At the DFT-r2SCAN level, an O atom (bonded to 2 In and 2 Ga; to 2 In, 1 Ga and 1 Zn without the defect; 3.61 Å from the defect) at interstitial H (charge -1; as H on metal; nearest metals Zn at 1.7 Å, In at 1.8 Å, Zn at 2.9 Å, Ga at 3.2 Å and In at 3.4 Å) in amorphous InGaZnO<sub>4</sub> quenched at 270 K/ps (remark: not checked against measurements; a learned potential made the glass; usually not the lowest form at this charge; includes a lasting rearrangement of the glass; without the cell's charged background, about 0.2 eV higher per unit of positive charge; with the core hole its sign may differ) shows an O 1s binding energy shift without final-state effects, relative to the O average in the defect-free film of -0.17 eV and an initial-state ΔBE(O 1s) vs. the same atom without the defect of -0.52 eV.
At the r²SCAN+rVV10 level, HI adsorbed on hydroxylated m-ZrO<sub>2</sub>(-111), 4.5 bridging OH nm⁻² (molecular adsorption, coverage 0.75 nm⁻²) (remark: at best metastable, as a reacted form is lower in r2SCAN+rVV10) shows a sum of the net atomic Bader charges over the adsorbate of 0.03 e and an adsorption-induced vacuum level shift of -0.17 eV.
At the rev-vdW-DF2 level, the reaction Mo(cyclo[C(CH2)CHCHCHCHCH])* → Mo* + cyclo[C(CH2)CHCHCHCHCH]* on Mo(110) shows a d<sub>TS</sub>(Mo-C), breaking bond of 2.97 Å, a rigid-slab imaginary frequency at the first-order saddle point, given as a positive number of 78 1/cm, a net adsorbate charge at the transition state from Bader analysis of -1.40 e and a ZPE correction to E<sub>a</sub>,fwd of -0.01 eV.
At the HSE06-D3//r²SCAN+rVV10 level, AlCl3 adsorbate on Si–H-functionalized α-cristobalite SiO2(101) (Si–H: 4.9 nm⁻²) (molecular adsorption, coverage 0.61 nm⁻²) (remark: not checked against measurements) shows an adsorption energy using one-half the total energy of free Al<sub>2</sub>Cl<sub>6</sub> as the zero of -0.36 eV.
According to r²SCAN+rVV10//rev-vdW-DF2, the reaction TaCp(CO)4* → TaCp(CO)3* + CO* on Al-terminated Al3Ta(110) (remark: this method puts whole depositions too far uphill) has a ΔE<sub>rxn</sub> (species adsorbed separately) of -1.11 eV.
According to ωB97X-D3(BJ), the gas-phase silylation Al(CH3CH(CH3)O)(CH3)2 + SiH4 → Al(CH3CH(CH3)O)(SiH3)(CH3) + CH4 has a ΔS<sub>r</sub>(T = 298 K, P = 1 bar) of -13.4 J/(mol K) and a vibrational zero-point term in Δ<sub>r</sub>H of 7.6 kJ mol⁻¹.
At the ωB97M-V/SMD//B3LYP-D4 level, the aqueous cleavage of the Si-O bond of Si(OSiH3)2(OH)-OSiH3 (a cluster model of SiO2) by HF with H3PO4 (3 further explicit waters, etchant at 1 mol/L, its parts already together, associative path) (remark: this method missed its lab check) shows a gas-phase ΔE<sub>el</sub> part of the activation Gibbs energy at 25 °C of -67.7 kJ mol⁻¹, a ΔΔG‡_solv (continuum model, 25 °C) of 50.1 kJ mol⁻¹, a contribution of the zero-point energy change to the free energy of activation at 25 °C of 14.4 kJ mol⁻¹, a thermal enthalpy part of the Gibbs energy barrier at 25 °C of -4.5 kJ mol⁻¹ and an entropic component of the activation free energy (−TΔS, 25 °C) of 69.0 kJ mol⁻¹.
At the ωB97X-D3(BJ) level, gaseous ZnEt2(AsH3)⁻ (doublet, anion of: (arsine)diethylzinc) (remark: the ion is at best metastable) shows a zero-point energy correction of 3.981 eV.
According to DFT (LDA), Be and Ti co-doped wurtzite AlN (25% and 25% of cation sites, respectively) (stress-free, Al<sub>24</sub>Be<sub>12</sub>Ti<sub>12</sub>N<sub>48</sub> SQS supercell, one configuration, monodomain) (remark: not checked against measurements; linear only in small strains) has a piezoelectric tensor component e<sub>33</sub> of 3.58 C/m², a piezoelectric tensor component e<sub>31</sub> of -0.48 C/m², a piezoelectric tensor component e<sub>15</sub> of -0.06 C/m² and an effective piezoelectric stress coefficient e<sub>31</sub>,f of a clamped film of -3.00 C/m².
At the ωB97M-V//ωB97X-D3(BJ) level, the gas-phase formation of OH⁺ from Te(OH)⁺ by elimination of atomic Te (remark: not checked against measurements) shows a dissociation energy (T = 0 K) of 6.97 eV.
At the HSE06 ΔSCF on r²SCAN+rVV10 geometries level, an O atom (in C9H21O3Ti; bonded to C and Ti; accepting an H bond from O; one of 3 alike) of the adsorbed product of the step O-H* + Ti(OiPr)4 → O-Ti(OiPr)3* + iPrOH on hydroxylated α-Al<sub>2</sub>O<sub>3</sub> (0001) facet with bridge-bonded OH at a surface concentration of 15.3/nm² (surface coverage 0.73 nm⁻²) (remark: not checked against measurements; the product may have lower forms) shows a core-level O 1s binding-energy shift (relative to O bonded to C and Ti in gaseous Ti(OiPr)4) of -1.69 eV.
According to DFT-PBEsol, decohesion at a (0001) layer of indium atoms substituting for cobalt in cobalt (Co) [P6<sub>3</sub>/mmc, no. 194] (indium sheet concentration 4.78/nm², equivalent to 1 in every 4 primitive planar cells, neutral supercell, split at an interlayer distance of 1.98 Å) has an energy per unit area to pull the two half-crystals rigidly apart by 2.2 Å of 3.903 J/m² and a decohesion energy for complete rigid separation of 4.180 J/m².
At the r²SCAN+rVV10 level, a pseudomorphic Nb film on the bare TiC(100) surface (1 ML thick) shows a work function (WF) of 4.18 eV, a nearest-neighbor distance from the first layer to substrate C of 2.05 Å, a QTAIM (Bader) charge per atom of the first layer of 0.28 e, a magnitude of the Hirshfeld spin moment per top-layer atom of 0.71 Bohr magnetons and a d-band center of the top layer relative to the Fermi level of 0.84 eV.
At the r²SCAN+rVV10 level, HF-adsorbed a-HfO<sub>2</sub> (10.0 HF/nm², initially bare surface) (in-plane supercell area: 1.20 nm2) (remark: a rebuilt layer, which a real surface needn't reach; one patch of a glass that a learned potential made) shows a pre-modification mean Bader charge of surface O that becomes bonded to 1 added H of -1.32 e, a mean Bader charge of surface O bonded to 1 added H, after modification of -1.29 e, an average initial length of the O–Hf back bonds left unbroken by the modification, for surface O atoms that bond to 1 added H of 2.081 Å and a final mean length of surviving O–Hf back bonds at surface O coordinated by 1 added H of 2.188 Å.
At the r²SCAN + T-matrix and Boltzmann transport level, a Te substitutional in silicon (Si) (charge state +1, 1 unpaired electron, free-carrier scattering neglected) (remark: this method missed its lab check on dopants that give free carriers; leaves out scattering by the defect's spin or reorientation; sensitive to a small gap between the defect's levels) shows a critical defect density n<sub>c</sub> for a 10% loss of lattice thermal conductivity (LTC) at 300 K of 2.2e+18 per cm³ and a critical defect density n<sub>c</sub> for a 50% loss of lattice thermal conductivity (LTC) at 300 K of 4.6e+19 per cm³.
At the DFT-r2SCAN level, wurtzite GaN alloyed with Sc at 41.7% of the cation sites ((0001)-oriented film at +2% biaxial strain, single Ga<sub>28</sub>Sc<sub>20</sub>N<sub>48</sub> special quasirandom structure) (remark: not checked against measurements) shows an a lattice parameter of 3.404 Å and a cell length c of 5.065 Å.